Ni9Al2Ge (P4/mmm), neutral Ge vacancy, pure-element reservoirs, 48-atom supercell by r2SCAN -> defect formation enthalpy ΔH_f 2.8 eV
cubic perovskite strontium nickelate, neutral Sr vacancy, pure-element reservoirs, 40-atom supercell by HSE06 (remark: doubtful: it includes the strain energy of another functional's geometry) -> defect formation enthalpy ΔH_f 10.7 eV
Sc6ZnSe5 (C2/m), neutral Sc vacancy (site 2 of 2), pure-element reservoirs, 36-atom supercell by PBEsol -> defect formation enthalpy ΔH_f 1.8 eV
ZrPt2Si2 (P4/nmm), neutral interstitial Zr, pure-element reservoirs, 40-atom supercell by MACE-MPA-0 (machine-learned potential) (remark: doubtful) -> defect formation enthalpy ΔH_f 3.1 eV